DFT results

β-Ga2O3 [C2/m], interstitial Si, charge +4, no free-carrier scattering, 1e20 defects/cm³ / HSE06 (partly with r2SCAN force constants) + T-matrix and Boltzmann transport (remark: the same calculation in r2SCAN missed its lab check on dopants that give free carriers; the defect's scattering is probably a little low; rough, as a distortion around the defect is nearly unstable) / mean inverse phonon lifetime at 1.5 THz from defect-induced force-constant changes alone 120 ns⁻¹ / mean inverse phonon lifetime at 2 THz from defect-induced force-constant changes alone 230 ns⁻¹ / mean inverse phonon lifetime at 3 THz from defect-induced force-constant changes alone 310 ns⁻¹ / mean inverse phonon lifetime at 4 THz from defect-induced force-constant changes alone 240 ns⁻¹ / mean inverse phonon lifetime at 6 THz from defect-induced force-constant changes alone 230 ns⁻¹
ZnInGaO₄ [R3m], Au_In center, ordered model, neutral, 1e20 defects/cm³ / r2SCAN + T-matrix and Boltzmann transport (remark: this method missed its lab check; the real, disordered material conducts heat much less well) / mean inverse phonon lifetime at 0.5 THz from defect-induced force-constant changes alone 0.019 ns⁻¹ / mean inverse phonon lifetime at 1 THz from defect-induced force-constant changes alone 0.27 ns⁻¹ / mean inverse phonon lifetime at 1.5 THz from defect-induced force-constant changes alone 1.5 ns⁻¹ / mean inverse phonon lifetime at 2 THz from defect-induced force-constant changes alone 2.9 ns⁻¹ / mean inverse phonon lifetime at 3 THz from defect-induced force-constant changes alone 34 ns⁻¹ / mean inverse phonon lifetime at 4 THz from defect-induced force-constant changes alone 48 ns⁻¹